DFT results

| compound | space group | theory | calculated energy gap [eV] |
|---|---|---|---|
| wolframite-type InTaO4 | - | DD-r2SCANH with spin-orbit coupling | 6.20 |
| tetragonal MgGa2GeN4 | I-42m | HSE06 | 3.40 |
| tetragonal CaIn2SnN4 | I-42m | r²SCAN | 0.83 |
| NiV2Te2O10 | P-1 | r2SCAN+U | 2.16 |
| tetragonal KN3 | - | HSE06 | 5.53 |
| cubic CaIn | Pm-3m | r²SCAN | 0.00 |
| tetragonal ZrGe2O6 | P42/mnm | HSE06 | 4.45 |
| orthorhombic RbLiBr2 | Cmcm | HSE06 | 5.57 |